| Crystal | Case | Functional | Remark | Result |
|---|---|---|---|---|
| surface reaction COOH_ads → CO_ads + OH_ads over Ir(211) | - | RPBE//rev-vdW-DF2 | - | activation barrier from the adsorbed reactant 0.41 eV |
| BHBr* → BH* + Br* on Mo(110) | - | rev-vdW-DF2 | this method missed its lab check | activation barrier from the adsorbed reactant 0.10 eV |
| SiH3OCH3* → CH3O* + SiH3* on Si-terminated NbSi2(10-12) | - | RPBE//rev-vdW-DF2 | the barrier may be too low, as DFT didn't follow the whole path | activation barrier from the adsorbed reactant 0.26 eV; energy of the transition state relative to the gas-phase reactant 0.00 eV |
| the reaction CHNH2* → NH2* + CH* on Al-terminated RuAl(100) | - | RPBE//rev-vdW-DF2 | - | activation barrier from the adsorbed reactant 0.62 eV |
| Ta(CH3O)(NH)(ads) → Ta(NH)(ads) + CH3O(ads) on ε-TaN(10-11) (N termination) | - | r²SCAN+rVV10//rev-vdW-DF2 | the same calculation in rev-vdW-DF2 missed its lab check | activation barrier from the adsorbed reactant 1.02 eV |
| dissociation of adsorbed Rh(CH2CHCH2)2 into adsorbed Rh(CH2CHCH2)(CH2CCH2) and an adsorbed H atom on Si-terminated MnP-type RhSi(011) (axes b < a < c) | - | RPBE//rev-vdW-DF2 | the barrier may be too low, as DFT didn't follow the whole path | activation barrier from the adsorbed reactant 1.21 eV |
| decomposition of SiClF3* into SiF3* and Cl* over the Mo/Si-terminated (110) facet of MoSi2 in its tetragonal phase | - | RPBE//rev-vdW-DF2 | the reactant is unbound in this method, so this means little | activation barrier from the adsorbed reactant 0.54 eV |
| surface reaction CH2C(CH2)N_ads → CH2CN_ads + CH2_ads over Cu(111) | - | optB88-vdW//rev-vdW-DF2 | the same calculation in rev-vdW-DF2 missed its lab check | activation barrier from the adsorbed reactant 1.28 eV |
| the reaction CH2CHCHCHCCH* → CHCHCHCHCCH* + H* on Al-terminated θ-CuAl2(001) | - | rev-vdW-DF2 | this method missed its lab check | activation barrier from the adsorbed reactant 1.33 eV; energy of the transition state relative to the gas-phase reactant -1.84 eV |
| the reaction Ru(Me-amd)* → Ru(CH3NC(CH3)NCH2)* + H* on Ru(10-11) | Me-amd: N,N'-dimethylacetamidinate | RPBE//rev-vdW-DF2 | - | activation barrier from the adsorbed reactant 0.29 eV |
| Rh–ring bond cleavage in Rh(cyclo[CCHCHCHCH])(C2H4)2* yielding Rh(C2H4)2* and cyclo[CCHCHCHCH]* on an Al/Rh-terminated RhAl(110) slab | - | rev-vdW-DF2 | this method missed its lab check | activation barrier from the adsorbed reactant 0.43 eV |
| acetylacetonate release RhO(acac)* → RhO* + acac* on rhodium (111) | acac: acetylacetonate | rev-vdW-DF2 | this method missed its lab check; DFT didn't follow the whole path | activation barrier from the adsorbed reactant 1.36 eV |
| dissociation of adsorbed C2H5 into adsorbed CH3CH and H on the Co/Si-terminated CoSi2(110) surface | - | RPBE//rev-vdW-DF2 | - | activation barrier from the adsorbed reactant 0.63 eV |
| dissociation of adsorbed CH3NCCH into adsorbed CH2NCCH and H on the Al/Co-terminated CoAl(110) surface | - | rev-vdW-DF2 | this method missed its lab check | activation barrier from the adsorbed reactant 0.73 eV |
| loss of a C atom from CH3C* to the Al-terminated Al3Ti(110) surface, leaving CH3* + C* | - | RPBE//rev-vdW-DF2 | - | activation barrier from the adsorbed reactant 1.83 eV |
| elementary step Al(CH3CH(CH2)CH3)2I* → Al(CH3CH(CH2)CH3)2* + I* over the Al-terminated (110) surface of γ-TiAl | - | r²SCAN+rVV10//rev-vdW-DF2 | the same calculation in rev-vdW-DF2 missed its lab check; only an estimate, as no saddle converged; the slab's lower magnetic state isn't used | activation barrier from the adsorbed reactant 0.06 eV; energy of the transition state relative to the gas-phase reactant -1.62 eV |
| the reaction SiCl2I2* → SiClI2* + Cl* on Si-terminated TaSi2(10-12) | - | rev-vdW-DF2 | this method missed its lab check | activation barrier from the adsorbed reactant 0.36 eV; energy of the transition state relative to the gas-phase reactant -0.24 eV |
| reaction cyclo[C(CH2)CCCHCH]* → CH2C(C)CHCHC* on Sc/Si-terminated ScSi(010) (axes c < a < b) | - | optB88-vdW//rev-vdW-DF2 | the same calculation in rev-vdW-DF2 missed its lab check | activation barrier from the adsorbed reactant 1.01 eV |
| COOH* → CO* + OH* on Si-terminated Mo5Si3(110) | - | r²SCAN+rVV10//rev-vdW-DF2 | the same calculation in rev-vdW-DF2 missed its lab check | activation barrier from the adsorbed reactant 0.49 eV |
| dissociation of adsorbed CH3NCH into adsorbed CH2NCH and H on the Hf/N-terminated HfN(100) surface | - | optB88-vdW//rev-vdW-DF2 | the same calculation in rev-vdW-DF2 missed its lab check; the program warned about an electronic state | activation barrier from the adsorbed reactant 1.17 eV |
| Ta(C2H5)F4_ads → Ta(C2H4)F4_ads + H_ads on aluminum-terminated Al3Ta(110) | - | optB88-vdW//rev-vdW-DF2 | the same calculation in rev-vdW-DF2 missed its lab check; the barrier may be too low, as DFT didn't follow the whole path | activation barrier from the adsorbed reactant 0.77 eV |
| surface reaction CH2OH(ads) → HCHO(ads) + H(ads) on C49-TiSi2(021) with Si termination (lattice parameters a < c < b) | - | r²SCAN+rVV10//rev-vdW-DF2 | the same calculation in rev-vdW-DF2 missed its lab check | activation barrier from the adsorbed reactant 0.79 eV |
| CH3C(CH)CH2* fragmentation step giving CH3CCH2* + CH* on a TiN(100) slab with an N/Ti mixed termination | - | optB88-vdW//rev-vdW-DF2 | the same calculation in rev-vdW-DF2 missed its lab check | activation barrier from the adsorbed reactant 1.74 eV |
| dissociation of adsorbed CH2CHCH2 into adsorbed CH2CHCH and H on the Ni/Si-terminated NiSi(111) surface | - | rev-vdW-DF2 | this method missed its lab check; the barrier may be too low, as DFT didn't follow the whole path | activation barrier from the adsorbed reactant 1.31 eV |